{"compound": "IrPt3", "space_group": "Pm-3m, #221", "system": "Ni substituting for Ir (NiIr), on 1 of 8 sublattice sites", "method": "vdW-DF3-opt1", "density of states N(E) averaged over approximately EF ± 0.4 eV [states/eV per atom]": 1.464}
{"compound": "Au2Cu3Zn3", "space_group": "Pmmm, #47", "system": "Ni substituting for Cu (NiCu) (next to 4 Au, 4 Cu and 4 Zn), on 1 of 12 sublattice sites", "method": "DFT-r2SCAN", "a-axis length [Å]": 3.812, "b lattice parameter [Å]": 3.824, "lattice parameter c [Å]": 7.559, "avg. dopant–NN distance (12 neighbors) [Å]": 2.666, "change in average atomic volume [%]": -0.354}
{"compound": "YFeCo3B", "space_group": "P6/mmm, #191", "system": "Al substituting for B (AlB), on 1 of 6 sublattice sites", "method": "r2SCAN+rVV10", "remark": "doubtful: it includes the strain energy of another functional's geometry", "energy of substitution [eV]": 1.61}
{"compound": "Ru3AuAl4", "space_group": "Pmmm, #47", "system": "Pd substituting for Ru (PdRu) (14-fold site), on 1 of 12 sublattice sites", "method": "DFT-HSE06", "energy of substitution [eV]": -0.04}
{"compound": "Y2Ga2Se (11-20)", "space_group": "R-3m, #166", "system": "film thickness 6.1 Å", "method": "DFT-r2SCAN", "electron work function [eV]": 3.74}
{"compound": "Zr2IrPtSi2", "space_group": "Pmn21, #31", "method": "r2SCAN+rVV10+SOC", "V/N [A^3/atom]": 16.0}
{"compound": "Ca3Mg2Ag (110)", "space_group": "P4/mmm, #123", "system": "film thickness 5.2 Å", "method": "DFT (LDA)", "density of states N(E) averaged over approximately EF ± 0.2 eV [states/eV per atom]": 0.690}
{"compound": "TaW2Mo4", "space_group": "I4mm, #107", "system": "neutral Ta antisite on the W site (TaW) (8-fold site), calculated in a cell of 35 atoms", "method": "r2SCAN+SOC", "density of states N(E) averaged over approximately EF ± 0.4 eV [states/eV per atom]": 0.421}